Simulation summary

Task: estimate the r2SCAN+rVV10 result for perovskite-phase SrTiO<sub>3</sub> with 1 strontium substituted for titanium and 1 oxygen vacancy for every 8 formula units (stress-free, lowest-energy arrangement identified) (remark: not checked against measurements).
Answer: energy relative to 0.875 perovskite SrTiO3 + 0.25 rock-salt SrO 372.6 meV per formula unit